BEEF-vdW gives a neutral germanium interstitial (Ge_{i}) in hexagonal AuBaGe (P6_3/mmc) (24-atom supercell) a density of states within about 0.4 eV of the Fermi energy of 0.484 states/eV per atom.
OFR2 gives Mg substituting for Cu in L12 AuCu3 (Pm-3m) (16.7% Mg) a density of states within about 0.4 eV of the Fermi energy of 0.302 states/eV per atom.
DFT-HSE06 predicts that a neutral copper vacancy defect (Vac_{Cu}) (next to 2 Cu, 3 In and 4 Sn) in orthorhombic SnIn3Cu4 (Pmm2) (32-atom supercell) has a density of states within about 0.4 eV of the Fermi energy of 0.281 states/eV per atom.
DFT-HSE06 predicts that the (100) surface of V5Pd7 (C2/m) (12.2 Å film) (remark: doubtful: the cells may be in different spin or electronic states, so their differences needn't come from the stated change) has a work function of 4.4 eV.